| Formula | System | Method | Remark | Result |
|---|---|---|---|---|
| otherwise H-covered Si(001)-2×1, with its top layer of Ge | band of the symmetric B-H stretch of BH2 bonded to two Ge (one mode per cell) at the reacting site after the step B2H6(g) → BH3* + BH3(g) (at the two atoms of one dimer (bare Ge and bare Ge)), 2.4 nm² cell | r²SCAN+rVV10 | the product may have lower forms | mean length of the stretching bonds 1.196 Å; Cartesian force constant between the bond's two atoms (along the bond) 21.6 eV/Å² |
| a-SiO₂ surface at a coverage of 4.1 OH/nm² | band of the antisymmetric Si-C stretch of CH3 bonded to Si (mixed with the skeletal bend at Si bonded to two C, Cl and O; rock of CH3 bonded to Si; one mode per cell) at the reacting site after the step O-H* + SiMe3Cl → O-SiMe2Cl* + CH4, 1.5 nm² cell | r²SCAN+rVV10 | one small patch, and a learned potential made the glass; the product may have lower forms | mean length of the stretching bonds 1.841 Å; Cartesian force constant between the bond's two atoms (along the bond) 16.5 eV/Å²; share of the named motion in the band 55 % |